We ran binary-encounter-Bethe (BEB) theory on Hartree-Fock orbitals with an ωB97M-V threshold on gaseous YCl2(OMe) (name: dichloro(methoxo)yttrium) (remark: not checked against measurements; Hartree-Fock's electronic state may differ from DFT's) and found that its total electron-impact ionization cross section at 100 eV is 14.1 Å², its total electron-impact ionization cross section at 200 eV is 11.2 Å², its total electron-impact ionization cross section at 500 eV is 6.57 Å² and its total electron-impact ionization cross section at 1000 eV is 3.98 Å².
We ran binary-encounter-Bethe (BEB) theory on Hartree-Fock orbitals with an ωB97M-V threshold on gaseous YHCl2 (name: dichlorohydridoyttrium) (remark: not checked against measurements; Hartree-Fock's electronic state may differ from DFT's) and found that its total electron-impact ionization cross section at 100 eV is 10.4 Å², its total electron-impact ionization cross section at 200 eV is 8.01 Å², its total electron-impact ionization cross section at 500 eV is 4.58 Å² and its total electron-impact ionization cross section at 1000 eV is 2.75 Å².